YLa<sub>3</sub>O<sub>6</sub> (R-3)
functional: DFT-r2SCAN
modulus of elasticity in shear: 46 GPa
E-modulus: 122 GPa

Ti<sub>4</sub>LiO<sub>5</sub> (I4/m)
functional: DFT-r2SCAN
modulus of elasticity in shear: 96 GPa
E-modulus: 248 GPa

GeB<sub>3</sub> (Imma)
functional: DFT-r2SCAN
modulus of elasticity in shear: 132 GPa
E-modulus: 308 GPa

BeGeB<sub>2</sub>N<sub>4</sub> (I-42m)
functional: DFT-r2SCAN
modulus of elasticity in shear: 238 GPa
E-modulus: 560 GPa

TiHfPb<sub>2</sub>O<sub>6</sub> (R3)
functional: DFT-r2SCAN
modulus of elasticity in shear: 34 GPa
E-modulus: 92 GPa

Ni<sub>3</sub>Fe<sub>3</sub>Mn<sub>2</sub> (R-3m)
functional: DFT-r2SCAN
modulus of elasticity in shear: 78 GPa
E-modulus: 202 GPa

Li4HgP2 (Cc)
functional: r²SCAN+rVV10
modulus of elasticity in shear: 37 GPa
E-modulus: 89 GPa

Rb2KAg9Au6 (P6/mmm, #191)
functional: DFT-r2SCAN
modulus of elasticity in shear: 26 GPa
E-modulus: 70 GPa

CuTi<sub>3</sub>Zr<sub>2</sub>ScTe<sub>2</sub> (Amm2)
functional: r²SCAN+rVV10
modulus of elasticity in shear: 65 GPa
E-modulus: 164 GPa

ZrGe<sub>3</sub> (Cmcm)
functional: DFT-r2SCAN
modulus of elasticity in shear: 73 GPa
E-modulus: 179 GPa

Cu2ZnGe5P8 (C2)
functional: r²SCAN+rVV10
modulus of elasticity in shear: 58 GPa
E-modulus: 144 GPa

SnBiTe (P-3m1)
functional: r²SCAN+rVV10
modulus of elasticity in shear: 16 GPa
E-modulus: 42 GPa

InAu<sub>3</sub>O<sub>6</sub> (R-3m)
functional: DFT-r2SCAN
modulus of elasticity in shear: 21 GPa
E-modulus: 52 GPa

lithium metasilicate (Cmc2<sub>1</sub>)
functional: DFT-r2SCAN
modulus of elasticity in shear: 55 GPa
E-modulus: 135 GPa

ScTiO2(BO3) (Cc)
functional: DFT-r2SCAN
modulus of elasticity in shear: 85 GPa
E-modulus: 220 GPa

AsTeSe<sub>4</sub> (C2/m)
functional: r²SCAN+D4
modulus of elasticity in shear: 14 GPa
E-modulus: 37 GPa